{"formula": "CNNb₂W₂", "sg": "P3m1", "xc": "PET-MAD-S 1.6 (machine-learned potential)", "formation energy [eV/atom]": -0.38}
{"formula": "Cd₅S₃SeTe₂Zn", "sg": "Cm", "xc": "HSE06", "formation energy [eV/atom]": -0.71}
{"formula": "AlAs₂Ga₅Sb₄", "sg": "P3m1", "xc": "PBEsol+D3(BJ)", "remark": "doubtful: it includes the strain energy of another functional's geometry", "formation energy [eV/atom]": -0.10}
{"formula": "SrSeF6", "sg": "C2/m", "xc": "r2SCAN", "formation energy [eV/atom]": -2.61}
{"formula": "In2Al2As3P", "sg": "Amm2", "xc": "mBEEF", "remark": "doubtful: it includes the strain energy of another functional's geometry", "formation energy [eV/atom]": -0.49}
{"formula": "BaScAuTe3", "sg": "Cmcm", "xc": "PBEsol", "formation energy [eV/atom]": -1.13}
{"formula": "AsF₈MgO₂V", "sg": "Cm", "xc": "SCAN", "remark": "doubtful: it includes the strain energy of another functional's geometry", "formation energy [eV/atom]": -2.66}
{"formula": "Ge₂IrLaMg", "sg": "I4̄m2", "xc": "PBEsol", "formation energy [eV/atom]": -0.68}
{"formula": "AlAsLaP", "sg": "R3m", "xc": "MACE-MPA-0+D3(BJ) (machine-learned potential)", "formation energy [eV/atom]": -0.59}
{"formula": "As₂Cd₂PSbSi₂", "sg": "C2", "xc": "r2SCAN", "formation energy [eV/atom]": -0.15}
{"formula": "Br₄CdRb₂", "sg": "I4/mmm", "xc": "r²SCAN+rVV10", "remark": "doubtful: it includes the strain energy of another functional's geometry", "formation energy [eV/atom]": -1.77}
{"formula": "LaLiO₆Sn₂", "sg": "R3", "xc": "r2SCAN", "formation energy [eV/atom]": -2.34}
{"formula": "Cd₃S₃Se₂Zn₂", "sg": "R3m", "xc": "OFR2", "remark": "doubtful: it includes the strain energy of another functional's geometry", "formation energy [eV/atom]": -0.71}
{"formula": "Ag₂HgO₄Si", "sg": "I4̄2m", "xc": "BLYP", "formation energy [eV/atom]": -1.22}
{"formula": "IrKS₂", "sg": "P6₃/mmc", "xc": "LDA", "remark": "doubtful: it includes the strain energy of another functional's geometry", "formation energy [eV/atom]": -0.87}
{"formula": "CdSn3Se4", "sg": "Pm-3m", "xc": "HSE06", "remark": "doubtful: it includes the strain energy of another functional's geometry", "formation energy [eV/atom]": -0.43}
{"formula": "Al2W5", "sg": "R-3m", "xc": "RPA@r²SCAN", "formation energy [eV/atom]": 0.12}
{"formula": "Ni₃S", "sg": "Cmcm", "xc": "r2SCAN", "formation energy [eV/atom]": -0.16}
{"formula": "Ga₃P₂Sb", "sg": "Cm", "xc": "mBEEF", "remark": "doubtful: it includes the strain energy of another functional's geometry", "formation energy [eV/atom]": -0.31}
{"formula": "TlCaRhI6", "sg": "P312", "xc": "r2SCAN", "formation energy [eV/atom]": -1.04}
{"formula": "CuPt₂W", "sg": "P4/mmm", "xc": "PET-OMat-S (machine-learned potential)", "formation energy [eV/atom]": -0.25}
{"formula": "Sc2Pd2AgAu", "sg": "Amm2", "xc": "PBEsol", "formation energy [eV/atom]": -0.73}
{"formula": "CuInLa₂Si₂", "sg": "P6̄m2", "xc": "MACE-MPA-0 (machine-learned potential)", "formation energy [eV/atom]": -0.54}
{"formula": "InN₂Ti₄Zn", "sg": "P6̄m2", "xc": "PBEsol", "formation energy [eV/atom]": -1.18}